First-principles data

PBEsol predicts that Ni2As in P4/nmm, No. 129 has an energy of formation of -0.26 eV per atom.
PET-OMAD-S (machine-learned potential) gives Zn3MgCsAs3 in Pmm2, No. 25 an energy of formation of -0.38 eV per atom.